DFT results

| Crystal | Space group | Case | Functional | Remark | Result |
|---|---|---|---|---|---|
| adlayer of Me-amd on Si-terminated NiSi2(111) | - | 1.54 nm² cell, Me-amd: N,N'-dimethylacetamidinate | optB88-vdW//rev-vdW-DF2 | not checked against measurements; at best metastable in rev-vdW-DF2; a forced packing, past saturation | mean formation energy per adsorbate (4.6 per nm², against CH4(g), NH3(g) and H2(g)) 4.03 eV |
| InGaZnO4 in the amorphous phase | - | O atom (bonded to 2 In and 1 Ga; 3.36 Å from the defect) at an O vacancy holding two H (charge +2; as one H on metal and a hydroxyl; the missing O was bonded to 1 In, 1 Ga and 1 Zn; nearest metals Ga at 1.8 Å, In at 2.4 Å, Zn at 2.5 Å, Zn at 3.0 Å and Ga at 3.6 Å) | r2SCAN meta-GGA | not checked against measurements; a learned potential made the glass; without the cell's charged background, about 0.2 eV higher per unit of positive charge; with the core hole its sign may differ | initial-state O 1s binding-energy shift (relative to its element's mean in the defect-free film) 0.14 eV; initial-state O 1s binding-energy shift (relative to the same atom without the defect) -0.12 eV |
| SiHCl3 adsorbed on Ni(111) | - | - | optB88-vdW//rev-vdW-DF2 | the same calculation in rev-vdW-DF2 missed its lab check; some starts fell apart, so it may be short-lived | adsorption energy (negative if bound) -0.56 eV; formation energy (against HCl(g), SiH4(g) and H2(g)) -3.05 eV |
| VRh3 | Pm-3m | r2SCAN-optimized geometry | r2SCAN + Boltzmann transport with a constant mean free path | this method missed its lab check; the bands' parts of the mean Hall coefficient nearly cancel, so unequal scattering could change even its sign | ordinary weak-field Hall coefficient at 295 K (negative if electron-like) 0.680 ×10⁻¹⁰ m³/C |
| amorphous indium gallium zinc oxide with an atomic ratio of In:Ga:Zn = 10:1:1 | - | O atom (of a hydroxyl; neighbours In at 2.08 Å (which has 5 O), In at 2.13 Å (6 O); H at 0.970 Å; 0.97 Å from the defect) at interstitial H (charge +1; as a hydroxyl; nearest metals In at 2.5 Å, In at 2.7 Å, Ga at 2.7 Å, In at 2.8 Å and In at 2.9 Å) | LAK ΔSCF on r2SCAN geometries | a learned potential made the glass; includes a lasting rearrangement of the glass; without the cell's charged background, about 0.2 eV higher per unit of positive charge | core-level O 1s binding-energy shift (relative to its element's mean in the defect-free film) 1.57 eV |
| Ga at the Σ7 symmetric tilt GB with (321) boundary plane and [-111] rotation axis in fcc Al | - | A = 1.19 nm² per solute | RPBE | the same calculation in r2SCAN missed its lab check | segregation energy from a substitutional site in bulk Al (negative if bound) (most stable site) -0.19 eV |
| reaction CH4* → CH3* + H* on Al-terminated RuAl(100) precovered with 7.4 CH3 per nm² | - | 1.07 nm² surface supercell | harmonic transition-state theory on r2SCAN+rVV10//rev-vdW-DF2 | the same calculation in rev-vdW-DF2 missed its lab check on clean surfaces' barriers; the layer rearranges into a higher form than its reference, and a lower one may exist | log10 of the forward rate constant in s⁻¹ (200 °C) -7.3; log10 of the forward rate constant in s⁻¹ (300 °C) -4.4; log10 of the forward rate constant in s⁻¹ (400 °C) -2.3; log10 of the backward rate constant in s⁻¹ (300 °C, per site at unit coverages) 3.5; log10 of the reaction probability per collision from the gas (300 °C, if the layer doesn't block it) -15.9 |
| SiHF* → SiH* + F* on the Si-terminated Mo3Si(110) surface | - | - | harmonic transition-state theory on r2SCAN+rVV10//rev-vdW-DF2 | the same calculation in rev-vdW-DF2 missed its lab check on barriers | log10 of the forward rate constant in s⁻¹ (200 °C) 4.3; log10 of the forward rate constant in s⁻¹ (300 °C) 5.8; log10 of the forward rate constant in s⁻¹ (400 °C) 6.9; log10 of the backward rate constant in s⁻¹ (300 °C, per site at unit coverages) 7.1 |
| H-passivated Si(100)-2×1 with each dimer atom bonded to one H | - | full inhibitor layer of aniline (bound by aniline → C6H6N* + H*, opening a bond of the surface), lateral cell area 1.18 nm², 3.4 molecules per square nanometre | r2SCAN+rVV10 | this layer may not form | highest occupied level of the slab (relative to vacuum) -5.03 eV; lowest unoccupied level of the slab (relative to vacuum) -3.34 eV |
| hydroxylated m-ZrO2(-111), bridging OH coverage 4.5 nm⁻² | - | reaction OH* + BuSH → SBu* + H2O (BuSH = butanethiol), 1.33 nm² surface unit cell, gas-phase pressure of 10 Pa | transition-state theory on HSE06-D3(BJ)//r2SCAN+rVV10 | not checked against measurements | Arrhenius activation energy of desorption of the gaseous product (250 °C) 0.97 eV; log10 of the rate constant of desorption of the gaseous product in s⁻¹ (250 °C) 7.0 |
| H transfer from adsorbed SiH2Cl to the Ni/Si-terminated NiSi(010) surface (unit cell with b < a < c) to give SiHCl* and H* | - | - | optB88-vdW//rev-vdW-DF2 | the same calculation in rev-vdW-DF2 missed its lab check; the barrier may be too low, as DFT didn't follow the whole path | activation barrier from the adsorbed reactant 0.29 eV |
| aqueous half-reaction [Cu(C7H5O2)(H2O)5]⁺ + e⁻ ⇌ [Cu(C7H5O2)(H2O)2] + 3 H2O | - | ligand, in any protonation state: benzoate | ωB97M-V/C-PCM//B3LYP-D4 with no outer waters and a literature proton hydration energy | the same calculation in ωB97M-V/SMD missed its lab check | standard reduction potential vs SHE 0.60 V |
| As_Si in CoSi(100) (Co/Si-terminated, site depth 3.0 Å) | - | - | rev-vdW-DF2 | - | height of As above the clean surface's top atoms -2.94 Å; displacement of As from the lattice site 0.04 Å; distance from As to the nearest Co 2.31 Å; distance from As to the nearest Si 2.76 Å; Bader charge of As -0.09 e; largest displacement of a host atom 0.15 Å |
| amorphous HfO2 with 6.7 OH per nm² | - | full inhibitor layer of pinacolborane (bound by HBpin + H* → BC6H12O2* + H2), 1.19 nm² cell, 3.3 molecules per nm² | rev-vdW-DF2//r2SCAN+rVV10 | r2SCAN+rVV10 missed its lab check on layers' densities and losses; one patch of a glass that a learned potential made; sensitive to the site; the full layer is bonded otherwise than a lone molecule | mean reaction energy per molecule -1.34 eV; reaction energy of putting back the most weakly held molecule -0.84 eV |
| a Si dangling bond (backed by three Si) near the interface of Al2O3 on Si(001) | - | 0.5 Å into the Si from interface 2, the lower (001) face of Si against Al2O3, total charge 0, reaction: Si• + HF → Si-F + H | RPBE | one path at one site in one model; the released atom ends up bonded, not free; an end point may not be fully relaxed; more than one step, with one saddle converged; the path dips below its end; the products have a lower arrangement; not checked against measurements | reverse barrier 0.53 eV |
| t-phase HfO2 (P42/nmc) with 6.25 cation % Y filled layer by layer into adjacent cation planes stacked along [010] of the polar phase and compensating vacancies at 1.56% of the O positions | - | no external stress, supercell composition Hf30Y2O63 | DFT (PBEsol) | the same calculation in r2SCAN+rVV10 missed its lab check; the tetragonal cell is distorted, and is tetragonal only on average | energy relative to the polar Pca21 phase 40.2 meV per formula unit |
| Ir | Fm-3m | freestanding (110) thin film (t = 0.41 nm), 3 monolayers | r2SCAN meta-GGA | - | relaxed interlayer spacing (layers 1 and 2 from the top) 1.247 Å; relaxed interlayer spacing (layers 2 and 3 from the top) 1.247 Å |
| amorphous SiO2 surface with an OH density of 4.1 nm⁻² | - | bis(ethylcyclopentadienyl)ruthenium adsorbed on a full inhibitor layer of benzotriazole (bound by benzotriazole + OH* → C6H4N3* + H2O; 2.1 per nm²), less one molecule per cell,, 1.45 nm² surface unit cell | transition-state theory on optB88-vdW//r2SCAN+rVV10 | not checked against measurements; a better pose may have been missed; one patch of a glass that a learned potential made; the reference layer relaxed to a lower form; the slab has a lower form; with estimated vibrations | Arrhenius activation energy of molecular desorption (250 °C) 1.05 eV; log10 of the rate constant of molecular desorption in s⁻¹ (150 °C) 5.8; log10 of the rate constant of molecular desorption in s⁻¹ (250 °C) 8.2; log10 of the rate constant of molecular desorption in s⁻¹ (350 °C) 9.8 |
| Ru | P63/mmc | Sn replacing Ru at the coherent twin interface with (10-11) twin plane | r2SCAN meta-GGA | not checked against measurements | segregation energy (on the tighter site in the fault plane, negative if bound) -0.180 eV; segregation energy (on the lowest site near the fault, negative if bound) -0.181 eV |
| bare TiN(100) | - | ordered monolayer of the thiol C11H24S (R-SH → RS* + ½ H2, R = undecyl), 3.2 molecules per nm², 2 per cell | rev-vdW-DF2 | - | number of gauche bonds in the tails 0 per cell; mean number of bonds to the surface 2 per molecule; mean bond length from the molecule's S to the surface's Ti 2.62 Å |
| otherwise H-covered Si(110) | - | reaction SiH3* → SiH* + H2(g) (elimination from an adsorbed fragment; the group's H leaves with one of its own H atoms) at two bonded surface atoms (Ge-SiH3 and Ge-H), 1.25 nm² cell | ωB97M-V//r2SCAN+rVV10 with a CCSD(T) cluster correction | not checked against measurements | reaction energy (to the separated products) 2.21 eV; reaction energy (to the adsorbed products, before desorption) 2.11 eV; desorption energy of the gaseous product 0.09 eV |
| wurtzite InN | - | C substitutional on N, chemical potentials referenced to the elemental phases | rev-vdW-DF2 with HSE06 band edges | an unsure finite-size correction; not checked against measurements | formation energy with Fermi level in mid gap 3.28 eV; most stable charge with Fermi level in mid gap 0.00 e |
| oxygen vacancy near the Al2O3/GaN(0001) interface | - | a-Al2O3/GaN(0001) Ga-face, interface 1, 4.8 Å into the a-Al2O3, site bonded to 3 Al, E_F = E_VBM(GaN), O2 molecule reference | HISS | one site in one model; not converged with the cell's size; not checked against measurements | formation energy (charge +1) 4.63 eV |
| sublimation 1/2 Ga2(tBu)4(C2H4N)2(s) → GaC10H22N(g) (C2H4N has SMILES [CH-]=NC) | - | molecular solid, space group: P21/c, formula units per primitive cell: 2 | rev-vdW-DF2 | this method missed its lab check on differences between like compounds; this functional's sublimation energies depend on the pseudopotentials | static sublimation energy (no vibrations) 184.5 kJ/mol; sublimation enthalpy at 298 K (estimated as the static energy minus 2RT) 179.5 kJ/mol |